a shorted thin-film capacitor of wurtzite-structured AlN(0001) with Si-terminated NiSi2(001) as top and bottom electrodes (ferroelectric thickness 8 cation layers, mismatch strain applied to fluorite-phase NiSi2, abrupt junctions, one domain) was studied in r2SCAN+rVV10 (remark: not checked against measurements; an electrode reconstructed), where its zero-field surface-normal polarization of the local structure at mid-thickness (layered hexagonal P6₃/mmc phase taken as P = 0) equals 137.2 μC cm⁻², its D-field in the middle of the film equals 139.0 μC cm⁻² and its mid-film ε⊥ (vs. bulk clamped to the film's in-plane lattice) equals 0.1 %. the gas-phase reaction MoOCl3 + H2 → Mo(O)HCl2 + HCl was studied in transition-state theory on r2SCAN-D4//PBE0-D3(BJ) (remark: not checked against measurements), where its log10 of the pseudo-first-order rate constant in s⁻¹ at 100 Pa of co-reactant and 200 °C equals -7.3, its log10 of the pseudo-first-order rate constant in s⁻¹ at 100 Pa of co-reactant and 300 °C equals -5.3 and its log10 of the pseudo-first-order rate constant in s⁻¹ at 100 Pa of co-reactant and 400 °C equals -3.9. The reaction MoO2Cl2 → MoO2Cl* + Cl* at a full inhibitor layer of aniline (bound by aniline → C6H6N* + ½ H2; 1.9 per nm²) on clean (0001) surface of ruthenium (cell footprint 1.57 nm², gas pressure set to 10 Pa) was studied in transition-state theory on rev-vdW-DF2//r2SCAN+rVV10 (remark: not checked against measurements; an upper limit; with estimated vibrations), where its log10 of the fraction of impinging molecules that react at 400 °C equals 0.0. Within ωB97M-V//ωB97X-D3(BJ), gaseous MoO(OMe)2 (name: dimethoxooxomolybdenum) (remark: a ground state's spin is unsure) is found to have an E(cation, optimized) − E(cation, neutral geometry) of -0.15 eV and a ΔE_relax (anion, neutral geometry → anion geometry) of -0.66 eV. V_Zr in HfZrO4 [No. 7] (spin-polarized, total moment 1 μB at charge state -3 and 0 μB at charge state -4, not the lowest-energy structure but a metastable one at charge state -4) was studied in DD-r2SCAN (remark: one charge is never the lowest (negative U)), where its (4-/3-) transition level above the valence band equals 2.26 eV and its (4-/3-) transition level below the conduction band equals 4.07 eV. Within B2GP-PLYP-D3(BJ)//ωB97X-D3(BJ), the gas-phase dissociative ionization e⁻ + W(NtBu)(NMe2)2 → W(NMe2)2 + NtBu⁺ (rearranged) + 2 e⁻ (remark: not checked against measurements; a ground state's spin is unsure) is found to have a thermodynamic energy threshold E_thr at 0 K of 12.21 eV. Within CCSD(T)//ωB97X-D3(BJ), the gas-phase dissociative ionization e⁻ + LaCl2(NCO) → LaCl(NCO) + Cl⁺ + 2 e⁻ (remark: not checked against measurements) is found to have a thermodynamic energy threshold E_thr at 0 K of 18.19 eV. Within PBE0-D3(BJ)/SMD//B3LYP-D4, aqueous-phase Si–O bond scission by HF + H3O⁺ in the SiO2 model cluster SiF3-OSi(OH)2F (associative reaction path, 1 M etchant as a preformed complex, 3 added explicit waters) (remark: this method missed its lab check; in ωB97M-V/SMD it lies below a neighboring minimum, so is no barrier from that side) is found to have a ΔG(TS3, H transfer) vs. separated reactants at 25 °C of 31.4 kJ mol⁻¹ and a ΔG‡ of TS4 (Si–O bond scission) measured from the separated reactants at 25 °C of 41.5 kJ mol⁻¹. Within transition-state theory on PBEsol with r2SCAN+rVV10's prefactor, a single Mo adatom on the Cu(100) surface alloy with 25 at.% Pt in the outermost layer (remark: not checked against measurements; functionals disagree on its spin; the added element's arrangement is assumed) is found to have a hop frequency per pathway in the easiest direction at 25 °C of 3.3 s⁻¹, a hop frequency per pathway in the easiest direction at 100 °C of 830 s⁻¹, a hop frequency per pathway in the easiest direction at 250 °C of 460000 s⁻¹ and a hop frequency per pathway in the easiest direction at 400 °C of 1.5e+07 s⁻¹. Within r2SCAN on HSE06 geometries, the N_C–H_i complex in 4H-SiC [No. 186] (4H polytype, charge +1, spin 1/2, on the quasi-cubic site of C, about Cs symmetry, nucleus: Si with 4 C at 1.87 to 1.89 Å, 2.46 Å from the atom with the most spin) (remark: this charge is never the stable one) is found to have a Voronoi spin population of the atom of 0.006 electrons. wurtzite Al0.75Sc0.25N with Be on 6.25% of the cation sites and compensating vacancies on 2.08% of the N sites (stress-free, Al33Sc12Be3N47 SQS supercell, one configuration) was studied in DFT-r2SCAN (remark: not checked against measurements), where its lattice parameter a equals 3.218 Å and its unit-cell edge c equals 5.014 Å. Within ωB97M-V//ωB97X-D3(BJ), the gas-phase dissociative ionization e⁻ + ZrCpF3 → ZrCpF2 + F⁺ + 2 e⁻ (remark: not checked against measurements) is found to have a thermodynamic energy threshold E_thr at 0 K of 23.87 eV.